Computed values

- Al1 La1 Pd1 in C2/m, monoclinic: r²SCAN Debye temperature from elastic constants 257.5 K
- Ag5 Ca4 Sr1 in P4/mmm, tetragonal, -0.5% (001) biaxial strain: PET-OMat-S (machine-learned potential) average volume per atom 26.6 Å^3/atom
- Cr2 O6 Sc1 V1 in R3, rhombohedral: r²SCAN (remark: not the ground state) average volume per atom 10.3 Å^3/atom
- Ga2 Mn3 Ni3 in Pmmm, orthorhombic: r²SCAN (remark: not the ground state; doubtful) average volume per atom 12.7 Å^3/atom
- Bi2 Cu1 Na1 O2 Se2 in P-4m2, tetragonal: HSE06 mass per unit volume 7.803 g/cm3, mean nearest-neighbour (NN) spacing 2.496 angstrom, unit-cell edge length a 4.003 angstrom, c 9.223 angstrom, ⟨d_NN⟩ (Na site, 8-fold coordination) 2.742 angstrom
- K4Pt2Te3Se in Cm, +1.6% biaxial strain in the (100) plane: GLLB-SC hole effective mass (harmonic mean over directions) 0.515 m₀
- Ba2 Ge1 Sn1 Zn2 in P-6m2, hexagonal, uniaxial strain ε = +1.5% along [0001]: HSE06 electronic density of states near the Fermi level (within about 0.2 eV) 0.185 states/eV per atom
- C3H20N4O10 in Fmm2, orthorhombic: LDA hole effective mass (harmonic mean over directions) 5.086 m₀